Computed values

crystal  case  method  remark  result
gas-phase reaction GeMe3(OiPr) → GeMe3(OH) + propene  -  ωB97M-V//PBE0-D3(BJ)  not checked against measurements  298 K reaction enthalpy 61.8 kJ/mol; reaction Gibbs energy, Δ<sub>r</sub>G, at T = 298 K and p = 1 bar 8 kJ/mol; reaction Gibbs energy, Δ<sub>r</sub>G, at T = 500 K and p = 1 bar -31 kJ/mol; reaction Gibbs energy, Δ<sub>r</sub>G, at T = 700 K and p = 1 bar -70 kJ/mol
the gas-phase reaction NiHCl → Ni + HCl  -  PBE0-D3(BJ)  not checked against measurements; a ground state's spin is unsure  298 K reaction enthalpy 174.8 kJ/mol; entropy of reaction, ΔS<sub>rxn</sub> (T = 298 K, P = 1 bar) 95 J/(mol K)
the gas-phase reaction Al(N(CH3)2)2Cp → Al(N(CH3)2)2 + Cp  -  ωB97M-V//PBE0-D3(BJ)  not checked against measurements  ΔH<sub>r</sub>(T = 298 K) 337.1 kJ/mol
gas-phase reaction Hf(CH3)2Cp2 + cyclo[NHSiH2NHSiH2] → Hf(NHSiH2NHSiH2(cyclo[CHCHCHCHCH]))(CH3)2Cp  second reactant: a molecular model of a silazane ring of two Si; surface modeled: silicon nitride  r²SCAN-D4//ωB97X-D3(BJ)  not checked against measurements; the new group bends back onto the metal, which a surface may not allow; a structure keeps a stray imaginary mode  ΔH<sub>r</sub>(T = 298 K) 3.7 kJ/mol
gas-phase reaction GaBr3 + HF → GaFBr2 + HBr  -  CCSD(T)//PBE0-D3(BJ)  -  298 K reaction enthalpy 44.6 kJ/mol
the gas-phase reaction Al(C2H5)2(EtCp) → Al(cyclo[C(CH2)CHCHCHCH])(C2H5)2 + CH3  -  optB88-vdW//PBE0-D3(BJ)  not checked against measurements  ΔH<sub>r</sub>(T = 298 K) 284.3 kJ/mol
gas-phase reaction CH3C(CH3)2CH3 → CH3C(CH3)CH3 + CH3  -  RPBE//PBE0-D3(BJ)  -  ΔH<sub>r</sub>(T = 298 K) 303.1 kJ/mol
gas-phase reaction BHI2 → BI2 + H  -  ωB97M-V//PBE0-D3(BJ)  not checked against measurements  ΔH<sub>r</sub>(T = 298 K) 430.2 kJ/mol
the gas-phase reaction Si(CH3)2(N(CH3)2)2 + C6H5OH → Si(CH3)2(OC6H5)(N(CH3)2) + HN(CH3)2  second reactant: a molecular model of a phenolic hydroxyl; surface modeled: an oxidised carbon mask, or a resist  ωB97M-V//ωB97X-D3(BJ)  not checked against measurements  ΔH<sub>r</sub>(T = 298 K) -51.5 kJ/mol; Gibbs free energy of reaction at 100 °C and 1 bar -49.4 kJ/mol; Gibbs free energy of reaction at 200 °C and 1 bar -48.4 kJ/mol; Gibbs free energy of reaction at 300 °C and 1 bar -47.3 kJ/mol; Gibbs free energy of reaction at 400 °C and 1 bar -46.0 kJ/mol
gas-phase reaction Co(acac)(CO)2 + NH3 → Co(NH2)(CO)2 + Hacac  acac: acetylacetonato  r²SCAN-D4//PBE0-D3(BJ)  not checked against measurements; a ground state's spin is unsure  298 K reaction enthalpy 135.7 kJ/mol
gas-phase reaction cyclo[CHCHCHCHCHCHCHCH] → cyclo[CCHCHCHCHCHCHCH] + H  -  r²SCAN-D4//PBE0-D3(BJ)  -  ΔH<sub>r</sub>(T = 298 K) 365.0 kJ/mol
gas-phase reaction Al(NMe2)3 → AlH(NMe2)2 + MeN=CH2  -  CCSD(T)//PBE0-D3(BJ)  not checked against measurements  298 K reaction enthalpy 164.9 kJ/mol
gas-phase reaction SbH3 + H2O → SbH2(OH) + H2  -  ωB97M(2)//PBE0-D3(BJ)  not checked against measurements  298 K reaction enthalpy 17.1 kJ/mol
gas-phase reaction OsCp2 + HF → OsCpF + CpH  -  ωB97M-V//PBE0-D3(BJ)  not checked against measurements  298 K reaction enthalpy 253.3 kJ/mol; reaction Gibbs energy, Δ<sub>r</sub>G, at T = 298 K and p = 1 bar 235 kJ/mol; reaction Gibbs energy, Δ<sub>r</sub>G, at T = 500 K and p = 1 bar 223 kJ/mol; reaction Gibbs energy, Δ<sub>r</sub>G, at T = 700 K and p = 1 bar 211 kJ/mol
gas-phase reaction CH3NC(CH3)NCO → CH3NCCH2 + NHCO  -  ωB97M(2)//PBE0-D3(BJ)  not checked against measurements  ΔH<sub>r</sub>(T = 298 K) 123.5 kJ/mol
gas-phase reaction BiH2(NEtMe) → BiH + HNEtMe  -  ωB97M-V//PBE0-D3(BJ)  not checked against measurements; spin-orbit coupling is treated only roughly  298 K reaction enthalpy -24.7 kJ/mol; reaction Gibbs energy, Δ<sub>r</sub>G, at T = 298 K and p = 1 bar -67 kJ/mol; reaction Gibbs energy, Δ<sub>r</sub>G, at T = 500 K and p = 1 bar -95 kJ/mol; reaction Gibbs energy, Δ<sub>r</sub>G, at T = 700 K and p = 1 bar -123 kJ/mol